Compound	Space group	System	Theory	Net magnetic moment [μB/atom]
URh2Si2	I4/mmm, no. 139	+3.6% biaxial strain in the (110) plane	HSEsol	0.00
Au2AlFeO4	R-3m	-	r²SCAN	0.62